Simulation summary

Task: estimate the HISS result for a (110) film of RhCo (about 9 Å thick ({100} on the underlying cubic axes), with Ni for the outermost Co) (remark: doubtful).
Answer: work function 4.6 eV

Q: What does DFT (r2SCAN) give for rhombohedral CoCu$_5$Al (11$\bar{2}$0) in R3m (3.8 Å thick film)?
A: The work function is 4.5 eV.

Task: estimate the DFT (r2SCAN) result for the V$_\text{Ni}^{0}$ defect (next to 4 Se and 2 Te) in a sheet of Ni$_2$TeSe$_3$ (36 atoms/cell).
Answer: work function 4.9 eV

Q: What does hybrid DFT (HSE06) give for rhombohedral TiNb$_3$C$_3$ (11$\bar{2}$0) in R3m (7.7 Å thick film)?
A: The work function is 3.4 eV.

Task: estimate the DFT (PBEsol) result for tetragonal Zr$_2$Nb (0 0 1) in P4/nmm (11.3 Å thick film).
Answer: work function 3.4 eV

Task: estimate the DFT-LDA result for the (101) surface of YRuSb2 in P4/nmm (11.8 Å film).
Answer: work function 4.6 eV

Task: estimate the v2-sregTM result for tetragonal CaRhPtGa$_2$ (1 0 0) in P4/nmm (4.2 Å thick film).
Answer: work function 3.9 eV

Q: What does HISS give for tetragonal Sn$_5$As$_4$P (1 0 0) in I4/mmm (4.0 Å thick film)?
A: The work function is 5.4 eV.